compound & case & method & remark & stable charge with the Fermi level at the VBM of 4H-SiC [e] & stable charge with the Fermi level at the CBM of 4H-SiC [e] \\
\hline
a Si vacancy with N in place of C beside it near the interface of SiO2 on the polar faces of 4H-SiC & 3.2 Å into the 4H-SiC from interface 1, the Si face, (0001), of 4H-SiC against SiO2 & HSE06 hybrid DFT & one site in one model; shallow levels aren't counted; the defect moves or rebonds away from this site; its rebonding leaves an atom further out short of a bond; a broken-symmetry spin state & 3 & -3 \\